- Br4 Li1 Pb1 Rb1 (P21/m): r²SCAN+rVV10 shifted to the HSE06 gap onset of direct absorption at 1 per μm 4.39 eV, calculated onset above band gap 0.07 eV, onset of direct absorption at 10 per μm 4.73 eV, direct absorption at 589 nm 0.00 per μm, efficiency of an ideal solar cell 0.5 μm thick by direct absorption 0.0 %
- Pt3 Ti2 Zn2 (R-3m): r2SCAN mean Bader basin volume (Ti) 9.8 Å³, mean Bader basin volume (Pt) 21.7 Å³, mean Bader basin volume (Zn) 14.1 Å³